DFT results

We ran r2SCAN+rVV10 on NaPaCl5 [C2/c] and found that its field gradient Vzz (Na) is -0.54 ×10²¹ V/m², its field gradient's asymmetry (Na) is 0.44, its quadrupole coupling size (Na) is 1.36 MHz and its highest NQR line (Na) is 0.701 MHz.
When Nb2PtAl3 [P63/mmc, No. 194] is calculated with DFT-r2SCAN, the field gradient Vzz (Nb) is -2.35 ×10²¹ V/m², the field gradient's asymmetry (Nb) is 0.00, the quadrupole coupling size (Nb) is 18.2 MHz, the highest NQR line (Nb) is 3.03 MHz, the field gradient Vzz (Al) is -0.92 ×10²¹ V/m² and the field gradient's asymmetry (Al) is 0.30.
When TiTaGaC [P63mc, No. 186] is calculated with DFT-r2SCAN, the field gradient Vzz (Ti) is 1.73 ×10²¹ V/m², the field gradient's asymmetry (Ti) is 0.00, the quadrupole coupling size (Ti) is 10.3 MHz, the highest NQR line (Ti) is 2.21 MHz, the field gradient Vzz (Ta) is 8.07 ×10²¹ V/m² and the field gradient's asymmetry (Ta) is 0.00.
When CaPbAc2O6 [P21/c, No. 14] is calculated with DFT-r2SCAN, the field gradient Vzz (Ac) is -28.8 ×10²¹ V/m² and the field gradient's asymmetry (Ac) is 0.32.
When BaBiVO5 [P-1, No. 2] is calculated with DFT-r2SCAN, the field gradient Vzz (Ba) is 8.28 ×10²¹ V/m², the field gradient's asymmetry (Ba) is 0.25, the quadrupole coupling size (Ba) is 47.2 MHz, the highest NQR line (Ba) is 23.9 MHz, the field gradient Vzz (Bi) is -77.0 ×10²¹ V/m² and the field gradient's asymmetry (Bi) is 0.37.
When CsKS3 [Cmc21] is calculated with r2SCAN+rVV10, the field gradient Vzz (Cs) is 4.08 ×10²¹ V/m², the field gradient's asymmetry (Cs) is 0.82, the quadrupole coupling size (Cs) is 0.338 MHz, the highest NQR line (Cs) is 0.067 MHz, the field gradient Vzz (K) is -0.55 ×10²¹ V/m² and the field gradient's asymmetry (K) is 0.30.
We ran DFT-r2SCAN on L12 ScGa3 and found that its field gradient Vzz (Sc) is 0.00 ×10²¹ V/m², its field gradient Vzz (Ga) is 6.70 ×10²¹ V/m², its field gradient's asymmetry (Ga) is 0.00, its quadrupole coupling size (Ga) is 27.7 MHz and its highest NQR line (Ga) is 13.9 MHz.
When Fr4PoSe [P4/mmm, No. 123] is calculated with r2SCAN+rVV10, the field gradient Vzz (Fr) is 6.89 ×10²¹ V/m², the field gradient's asymmetry (Fr) is 0.47, the field gradient Vzz (Po) is 3.53 ×10²¹ V/m², the field gradient's asymmetry (Po) is 0.00, the field gradient Vzz (Se) is -0.72 ×10²¹ V/m² and the field gradient's asymmetry (Se) is 0.00.
We ran DFT-r2SCAN on Ca2MgAu2Ga3 [Cm, No. 8] and found that its field gradient Vzz (Mg) is -1.11 ×10²¹ V/m², its field gradient's asymmetry (Mg) is 0.54, its quadrupole coupling size (Mg) is 5.36 MHz and its highest NQR line (Mg) is 1.53 MHz.
When Mn7PtN2 [P4/mmm, No. 123] is calculated with DFT-r2SCAN, the field gradient Vzz (N) is -1.02 ×10²¹ V/m², the field gradient's asymmetry (N) is 0.00, the quadrupole coupling size (N) is 0.504 MHz and the highest NQR line (N) is 0.378 MHz.
We ran r2SCAN+rVV10 on Tl2YInCl6 [R3] and found that its field gradient Vzz (Y) is 1.11 ×10²¹ V/m², its field gradient's asymmetry (Y) is 0.00, its field gradient Vzz (In) is 3.51 ×10²¹ V/m², its field gradient's asymmetry (In) is 0.00, its quadrupole coupling size (In) is 65.5 MHz and its highest NQR line (In) is 10.9 MHz.
When Y2Au3Zn9 [Cmcm, No. 63] is calculated with DFT-r2SCAN, the field gradient Vzz (Y) is -0.86 ×10²¹ V/m² and the field gradient's asymmetry (Y) is 0.20.
When Na2VAs2 [Ibam, No. 72] is calculated with DFT-r2SCAN, the field gradient Vzz (Na) is -0.27 ×10²¹ V/m², the field gradient's asymmetry (Na) is 0.55, the quadrupole coupling size (Na) is 0.668 MHz, the highest NQR line (Na) is 0.350 MHz, the field gradient Vzz (V) is -2.98 ×10²¹ V/m² and the field gradient's asymmetry (V) is 0.30.
We ran DFT-r2SCAN on Ca2PaNpO8 [P2/m, No. 10] and found that its field gradient Vzz (Ca) is 1.71 ×10²¹ V/m², its field gradient's asymmetry (Ca) is 0.71, its quadrupole coupling size (Ca) is 1.69 MHz, its highest NQR line (Ca) is 0.343 MHz, its field gradient Vzz (Pa) is 38.9 ×10²¹ V/m² and its field gradient's asymmetry (Pa) is 0.57.
We ran r2SCAN+rVV10 on SrLaAgSe3 [Pnma, No. 62] and found that its field gradient Vzz (Ag) is 1.64 ×10²¹ V/m², its field gradient's asymmetry (Ag) is 0.72, its field gradient Vzz (Sr) is 3.89 ×10²¹ V/m², its field gradient's asymmetry (Sr) is 0.65, its quadrupole coupling size (Sr) is 28.7 MHz and its highest NQR line (Sr) is 4.61 MHz.
We ran r2SCAN+rVV10 on Rb3K3MgI8 [R-3m, No. 166] and found that its field gradient Vzz (Rb) is 2.25 ×10²¹ V/m², its field gradient's asymmetry (Rb) is 0.66, its quadrupole coupling size (Rb) is 7.25 MHz, its highest NQR line (Rb) is 3.88 MHz, its field gradient Vzz (K) is 0.86 ×10²¹ V/m² and its field gradient's asymmetry (K) is 0.82.